GW (G0W0 from PBE) gives aluminium nitride (+1.5% uniaxial strain along [11-20], other dimensions held) a calculated band gap of 5.6 eV. Experiment gives unstrained AlN (P63mc) a band gap of 6.02 eV.

DFT-PBEsol predicts that cubic rhenium(VI) oxide (-1% uniaxial strain along [001]) (remark: doubtful) has a density of states within about 0.2 eV of the Fermi level of 0.218 states/eV per atom.

optB88-vdW gives MgIn2HfO6 (P-3m1) (+2.25% uniaxial strain along [11-20], other dimensions held) (remark: doubtful) a hole mass (harmonic mean over directions) of 1.956 m_e.

r2SCAN+rVV10 gives MnFePtCo (Pmmm) (remark: doubtful: it includes the strain energy of another functional's geometry) a formation energy of -0.1 eV/atom.